First-principles data

Compound & Symmetry & Case & Theory & Remark & Result & lab value \\
\hline
GaInN2 & Pmn21 & Pm order with 50% unlike pairs & DFT (LDA) & - & average volume per atom 13 Å3/atom & - \\
rhombohedral TiSi4C5 & R3m, No. 160 & - & SevenNet-l3i5 (machine-learned potential) & - & formation energy from the elements -0.2 eV per atom & - \\
CrTe2 & Pa-3 & no spin & DFT-PBEsol & - & cell length a 6.366 Å; mass density 7.910 g/cm³; average nearest-neighbor distance 2.620 Å & - \\
MnS2 & Pnnm & - & rev-vdW-DF2 & not the ground state & formation energy from the elements -0.7 eV per atom & MnS2 (hauerite, Pa-3): formation enthalpy = -223.8 kJ/mol (298 K) \\
tetragonal Ru2PtCuAl2 & P4/mmm, No. 123 & - & DFT-PBEsol & - & calculated bandgap 0.0 eV & - \\
orthorhombic ZrTiSi4 & Amm2, No. 38 & uniaxially strained by -1% along [010] & PET-OMAD-S (machine-learned potential) & - & average volume per atom 15 Å3/atom & - \\
orthorhombic MnFePtNi & Pmmm, No. 47 & ε_biax = +2% in the (100) plane & DFT-PBEsol & not the ground state & near-Fermi-level density of states (DOS, window half-width ≈ 0.2 eV) 1.176 states/eV per atom; spin polarisation of the electronic states near the Fermi level 20.40 %; largest atomic spin magnetic moment 2.720 μB; E(ε) − E(0) 7.052 meV atom⁻¹; mean in-plane stress (negative in compression) 4.207 GPa & - \\
monoclinic NbMo5N6 & C2/m, No. 12 & - & PET-OMat-S (machine-learned potential) & - & incompressibility 334 GPa & - \\
Rb2SBr3I3 & R3m & - & DFT-PBEsol & doubtful & conduction-band effective mass 0.25 m_e & - \\
orthorhombic CdSn2O5 & Cmcm, No. 63 & ε_biax = -4.5% in the (001) plane & DFT-PBE & - & E(ε) − E(0) 47.29 meV atom⁻¹; mean in-plane stress (negative in compression) -11.43 GPa & - \\
MoSnSe4 & - & two-dimensional (2D) nanosheet & DFT-PBEsol & - & average nearest-neighbor distance 2.555 Å; vertical distance between the top and bottom atoms 3.130 Å; cell length a 3.446 Å; b-axis lattice constant 6.829 Å; average distance from the Mo site to its 6 nearest neighbors 2.533 Å & - \\
10H-silicon carbide & P3m1, No. 156 & - & HSE06@PBE & - & calculated bandgap 2.9 eV & SiC (4H, P63mc): band gap = 3.26 eV (indirect) \\